Compound	Symmetry	Functional	Remark	V/N [Å³/atom]
rhombohedral NbAgCo3Ni	R3m	LDA	doubtful	11.8